Calculated properties

Task: estimate the DFT-r2SCAN result for YAgSe2 (P-421m).
Answer: calculated density 5.98 g/cm^3, energy relative to competing phases -11 meV per atom and cohesive energy Ec 4.45 eV atom⁻¹
Experimentally, YAgSe2 (orthorhombic, AgErSe2 type, P212121) has a density of 5.79 g/cm³ (X-ray density).

Task: estimate the DFT-r2SCAN result for Ni12Zn9Sn2Ge (nickel zinc tin germanide) (P-3m1, #164).
Answer: calculated density 9.04 g/cm^3, energy relative to competing phases 46 meV per atom, cohesive energy Ec 3.51 eV atom⁻¹ and density of states at the Fermi energy 0.52 per eV per atom